DFT results

We ran r2SCAN on HSE06 geometries on C incorporated on the O sublattice paired with C incorporated on the O sublattice in hafnium zirconium oxide (HfZrO4) [Pc, #7] (polar orthorhombic phase, Hf and Zr in alternate (001) planes, charge +1, spin 1/2, on the O site with 2 Hf and 2 Zr at a mean 2.19 Å and the O site with 2 Hf and 2 Zr at a mean 2.19 Å, about C1 symmetry) (remark: this charge is never the stable one) and found that its summed spin population Σρ(C) is 0.50 electrons, its summed spin population Σρ(Hf) is 0.03 electrons, its summed spin population Σρ(O) is 0.19 electrons and its summed spin population Σρ(Zr) is 0.28 electrons.